AsISr$_{2}$ (R$\bar{3}$m, #166) was studied in DFT (PBEsol), where its cell volume per atom equals 34.6 A^3/atom.
ZnCdS2 (I-42d) was studied in MACE-MPA-0 (machine-learned potential), where its cell volume per atom equals 23.0 A^3/atom.
Within OFR2, Ta4Pt (I4/m) is found to have a cell volume per atom of 17.2 A^3/atom.
Within hybrid DFT (HSE06), zinc-blende CoN is found to have a cell volume per atom of 9.2 A^3/atom.
As$_{2}$In$_{6}$PSb$_{3}$ (C2/m, #12) was studied in PET-MAD-S 1.6 (machine-learned potential), where its cell volume per atom equals 25.1 A^3/atom.
Within SG4, B2 AlPd (Pm$\bar{3}$m, #221) (biaxially strained by +1.2% in the (001) plane) (remark: doubtful: the k-mesh, or the interpolation on it, may be too coarse) is found to have a cell volume per atom of 14.2 A^3/atom.
Within DFT (r2SCAN), the cesium sodium potassium iodide CsNaK$_{2}$I$_{4}$ (P2/m, #10) is found to have a cell volume per atom of 45.9 A^3/atom.
half-Heusler MgNiSb was studied in MACE-MPA-0 (machine-learned potential), where its cell volume per atom equals 19.0 A^3/atom.
Within SevenNet-l3i5 (machine-learned potential), Ge$_{2}$O$_{7}$SrZr (C2, #5) is found to have a cell volume per atom of 14.5 A^3/atom.
the barium nickel ruthenium germanide BaNiRuGe$_{2}$ (F222, #22) was studied in HSEsol, where its cell volume per atom equals 19.9 A^3/atom.
Within r2SCAN+D3(BJ)-ATM, intermetallic Au$_{6}$CdAg (Cmmm, #65) is found to have a cell volume per atom of 17.6 A^3/atom.
AlInP2 (Pmn21) was studied in LAK, where its cell volume per atom equals 23.5 A^3/atom.
Y2Hf2O7 (C2/m) was studied in DFT (r2SCAN), where its cell volume per atom equals 16.1 A^3/atom.
Within MACE-MPA-0 (machine-learned potential), I$_{2}$Li$_{6}$OS (Fm$\bar{3}$m, #225) is found to have a cell volume per atom of 17.6 A^3/atom.
GeMoSi (P3$_{2}$12, #153) (under 6 GPa) was studied in PET-OMat-S+D3(BJ) (machine-learned potential), where its cell volume per atom equals 13.6 A^3/atom.
Within optPBE-vdW, MgY2Rh2 (Immm) (at 6 GPa) is found to have a cell volume per atom of 19.9 A^3/atom.